DFT results

potassium bismuth tungstate (KBiW2O8) (C2/c, #15) was studied in r²SCAN, where its formation energy equals -2.2 eV atom⁻¹.
LiGdCu2P2 (P-3m1, #164) was studied in r²SCAN, where its Gd magnetic moment equals 7.01 Bohr magnetons and its P magnetic moment equals -0.04 Bohr magnetons.
Within r²SCAN, Ba8ZnGe2 (C2/m, #12) (remark: metallic, and in good metals electrons carry most of the heat) is found to have a ratio of bulk to shear moduli (K/G) of 1.58, a longitudinal wave velocity of 2.48 km s⁻¹, a S-wave velocity VS of 1.46 km s⁻¹, a mean acoustic wave velocity of 1.61 km s⁻¹, a T_Debye of 137 K and a minimum phonon thermal conductivity of 0.24 W/m-K.
Within r²SCAN, LaPdAgSi2 (I-4m2, #119) is found to have a bulk elastic modulus of 114 GPa.
Nb14VPt (P4/mmm, #123) was studied in r²SCAN, where its formation energy equals -0.1 eV atom⁻¹.
Within r²SCAN, silver metaphosphate (AgPO3) (P2_1/c, #14) is found to have a band gap pressure coefficient of -23.5 meV/GPa, a calculated volume deformation potential of the band gap aV of 0.55 eV, a calculated dE_g^dir/d ln V of 0.89 eV and a K of 23.4 GPa.
Li7NbN4 (P4_2/nmc, #137) was studied in r²SCAN, where its electron eff. mass (ab plane) equals 0.85 m_0 and its effective mass of electrons along the crystallographic c axis equals 1.1 m_0.
Within r²SCAN, Y2Cu2Sn (Immm, #71) is found to have a total spin moment M_spin with spin–orbit coupling (SOC) of 0.67 μB per formula unit.
Within HSE06, KInNbCl6 (P-31c, #163) is found to have a calculated energy band gap of 1.2 eV.
La2Rh3IrAs4 (P-4m2, #115) was studied in r²SCAN, where its La 5d projected DOS at the Fermi level (states/eV per La atom) equals 0.53, its La 4f projected DOS at the Fermi level (states/eV per La atom) equals 0.11, its Rh 4d projected DOS at the Fermi level (states/eV per Rh atom) equals 0.53, its Ir 5d projected DOS at the Fermi level (states/eV per Ir atom) equals 0.82, its As 4s projected DOS at the Fermi level (states/eV per As atom) equals 0.038 and its As 4p projected DOS at the Fermi level (states/eV per As atom) equals 0.31.
Lu3HgN (Pm-3m) was studied in r²SCAN, where its Lu 5d projected DOS at the Fermi level (states/eV per Lu atom) equals 0.14, its Lu 4f projected DOS at the Fermi level (states/eV per Lu atom) equals 0.00, its Hg 5d projected DOS at the Fermi level (states/eV per Hg atom) equals 0.017 and its N 2p projected DOS at the Fermi level (states/eV per N atom) equals 0.002.
Mg3Te2Se (Cc, #9) was studied in GW (G0W0@r2SCAN), where its calculated minimum vertical gap between the valence and conduction bands equals 4.05 eV, its Z(VBM) equals 0.79, its Z_CBM equals 0.82, its calculated band gap in the presence of spin-orbit coupling equals 3.85 eV and its calculated direct band gap with SOC equals 3.85 eV.
A15 Nb3Bi was studied in r²SCAN, where its σ_abs/V for a small spherical nanoparticle in water at λ = 400–700 nm equals 9.8 μm²/μm³ and its σ_abs/V for a small spherical nanoparticle in water at λ = 700–1350 nm equals 3.6 μm²/μm³.
Within r²SCAN, ScZrRuAg (P4mm, #99) is found to have a mean net atomic charge of Sc from Bader analysis of 1.52 e, a mean net atomic charge of Zr from Bader analysis of 1.46 e, a mean net atomic charge of Ru from Bader analysis of -1.81 e and a mean net atomic charge of Ag from Bader analysis of -1.17 e.
K2CrS3 (C2/c, #15) was studied in r2SCAN+rVV10 shifted to the HSE06 gap, where its 589 nm refractive index along an indicatrix axis inclined at 18° to a equals 2.33, its refractive index along the b axis at 589 nm equals 2.68 and its principal index of refraction at λ = 589 nm with vibration direction 26° from c equals 3.05.
Within r2SCAN + SOC, Zn2SnSiN4 (I-4, #82) is found to have a spin-orbit-induced spin splitting in the valence band of 21 meV and a conduction-band spin splitting Δc of 0.00 meV.